{"compound": "LaZnNO", "space_group": "P4/nmm, #129", "method": "DFT (PBE)", "mean atomic volume [Å³/atom]": 14.9}
{"compound": "B2AsSb", "space_group": "P-4m2, #115", "system": "+2% (001) biaxial strain", "method": "WC", "mean atomic volume [Å³/atom]": 16.5}